Within r2SCAN, Zn diffusion along the Σ7 (321)[-111] symmetric tilt grain boundary in fcc Al (remark: this method missed its lab check) is found to have a segregation energy from its most stable site in bulk Al (negative if bound) of -0.27 eV.